Computed values

ZnTi$_3$C$_2$ MAX phase was studied in HSE06 (remark: without LO-TO splitting), where its highest zone-center phonon frequency equals 691 cm-1.

trigonal KGeO$_6$I in P312 (+2.4% strain along the [1$\bar{1}$00] axis, no transverse cell relaxation) was studied in r²SCAN+D3(BJ), where its static dielectric constant equals 7.0.

trigonal Al$_2$Cd$_2$Se$_5$ in P$\bar{3}$m1 was studied in rVV10, where its bulk modulus equals 40 GPa.

cubic MnNbRb$_2$F$_6$ in Fm$\bar{3}$m was studied in HSE06, where its density equals 4.420 g/cm³, its mean distance to the nearest neighbour equals 2.316 Å, its lattice constant a equals 8.664 Å and its mean distance from the Nb site to its 6 nearest neighbours equals 2.215 Å.

CaAuGa6 in P4/mmm was studied in r2SCAN, where its density of states within about 0.2 eV of the Fermi level equals 0.245 states/eV per atom.

Within r2SCAN, trigonal MoVNb$_4$ in P$\bar{3}$m1 is found to have a density of states within about 0.2 eV of the Fermi level of 1.259 states/eV per atom, a Drude plasma energy (mean over directions) of 6.455 eV, a Drude plasma energy (in the basal plane) of 6.434 eV, a Drude plasma energy (along c) of 6.496 eV, a resistivity times mean free path, ρλ (mean over directions) of 6.231 10⁻¹⁶ Ω m² and a resistivity times mean free path, ρλ (in the basal plane) of 6.345 10⁻¹⁶ Ω m².

Zr$_2$CSn MAX phase in P6$_3$/mmc was studied in r2SCAN, where its volume equals 18.1 Å³/atom.

Within CHGNet 0.3.0+D3(BJ) (machine-learned potential), Sc3Al2N5 in R-3m (+1% biaxial strain in the (0001) plane) is found to have an energy relative to the unstrained cell of 2.049 meV/atom and a mean in-plane stress, positive in tension of 3.352 GPa.

tetragonal Ag$_5$CuPt$_2$ in I4/mmm was studied in EAM (force field), where its shear modulus (Hill average) equals 49.25 GPa, its Young's modulus (Hill average) equals 133.0 GPa, its highest zone-centre vibration of the computed cell equals 218.1 cm⁻¹, its energy of mixing from PtCu3 and PtAg3 in the Pm-3m structure equals 30.48 meV/atom, its Poisson's ratio (Hill average) equals 0.350 and its longitudinal speed of sound in a polycrystal equals 4.004 km/s.

Within HSE06, rhombohedral Cd$_4$BeSSe$_4$ in R3m is found to have a formation energy of -0.73 eV/atom.

NaIn2GaI4 in P2/m was studied in WC, where its hole mass (harmonic mean over directions) equals 0.256 m_e.

rhombohedral AuSr$_2$As in R$\bar{3}$m was studied in HSE06, where its calculated band gap equals 0.64 eV.

Within r²SCAN+D3(BJ), MgHg3S4 in P3m1 (+6.75% shear strain between [1-100] and [0001]) is found to have a calculated smallest direct gap of 0.420 eV.

tetragonal POBr in P4/nmm was studied in LDA (remark: doubtful: it includes the strain energy of another functional's geometry), where its formation energy equals -0.84 eV/atom.

rutile SnO$_2$ in P4$_2$/mnm ([001], [110] shear strain component = +4.5%) was studied in MS2, where its energy relative to the unstrained cell equals 7.352 meV/atom and its shear stress equals 4.305 GPa.

Within HSE06, Cu2SnS3 in Cc (at 6 GPa) is found to have a calculated band gap of 0.92 eV.

tetragonal ZnAgPd$_2$ in P4/mmm was studied in AM05, where its formation energy equals -0.35 eV/atom.

monoclinic NiPt$_3$Fe$_2$ in C2/m was studied in LDA, where its net magnetic moment equals 1.28 μB/atom.

trigonal AlAgSe$_2$ in P3m1 (uniaxially strained by +0.75% along [1$\bar{1}$00]) was studied in CHGNet 0.3.0 (machine-learned potential) (remark: without LO-TO splitting), where its highest zone-center phonon frequency equals 290 cm-1.

Within PBEsol, rhombohedral Pb$_4$SnGe$_5$ in R3m is found to have a formation energy of 0.24 eV/atom.

Within PBEsol, tetragonal Ta$_3$B$_2$ in P4/mbm is found to have a lattice constant a of 6.159 Å, a lattice constant c of 3.269 Å, a density of 15.12 g/cm³ and a mean distance to the nearest neighbour of 2.233 Å. Experiment gives Ta3B2 (P4/mbm) a = 6.176, c = 3.284 Å (U3Si2 type) and a density of 14.923 g/cm³ (X-ray density).

hexagonal PdTi$_6$Sb$_2$ in P$\bar{6}$2m was studied in HISS+SOC, where its calculated band gap equals 0.00 eV.

tetragonal TaRb$_2$FrO$_4$ in I$\bar{4}$2m (under biaxial strain of +2% in the (001) plane, other dimensions fixed) was studied in PBEsol, where its lowest optical phonon at the zone centre (negative if imaginary) equals -31.36 cm⁻¹, its mean electronic relative permittivity equals 2.850, its long-wavelength refractive index (mean over directions) equals 1.688 and its birefringence (extraordinary less ordinary index) equals 0.003.

Within HISS, triclinic NiLaO$_4$ in P$\bar{1}$ (uniaxially strained by +2% along [001]) is found to have a net magnetic moment of 0.17 μB/atom.

zircon-type ZrSiO$_4$ was studied in r²SCAN+D3(BJ), where its lowest optical phonon at the zone centre (negative if imaginary) equals 133.0 cm⁻¹, its mean electronic relative permittivity equals 3.873, its long-wavelength refractive index (mean over directions) equals 1.968 and its birefringence (extraordinary less ordinary index) equals 0.050. Experimentally, it has an electronic permittivity of 3.84 (zircon, above 10^12 Hz), a refractive index of 1.96 (zircon) and a size of the birefringence of 0.055 (zircon, at 589 nm).

monoclinic TlGaMgSe$_2$Te$_2$ in C2 ([001], [010] shear strain component = +1.5%) was studied in r2SCAN, where its energy relative to the unstrained cell equals 0.419 meV/atom and its shear stress equals 0.288 GPa.

Within r²SCAN+D4, spinel In$_2$CdO$_4$ in Fd$\bar{3}$m (uniaxially strained by -1% along [001]) is found to have an energy relative to the unstrained cell of 0.358 meV/atom and a uniaxial stress, positive in tension of -0.818 GPa.

Within SOGGA, orthorhombic Ni$_4$Fe in Immm is found to have a calculated band gap of 0.00 eV.

cubic InNiAu in F$\bar{4}$3m (with the lattice vectors of AuAgIn) was studied in r2SCAN, where its mean distance to the nearest neighbour equals 2.785 Å and its mean distance from the Ni site to its 4 nearest neighbours equals 2.785 Å.

Within PBEsol, LiAlSe2 (lithium aluminum diselenide) in #166 is found to have a formation energy of -1.04 eV/atom.

Within PBEsol, tetragonal Cu$_2$PdNi$_5$ in I4/mmm is found to have a lowest optical phonon at the zone centre (negative if imaginary) of 99.93 cm⁻¹.

Within PBEsol, cubic GaCoLaCa in F$\bar{4}$3m (remark: not the ground state) is found to have a net magnetic moment of 0.20 μB/atom.